| compound | symmetry | functional | energy of formation [eV/atom] |
|---|---|---|---|
| Zr₃Ir₂PdAl₃ | P6̄2m | r2SCAN meta-GGA | -0.96 |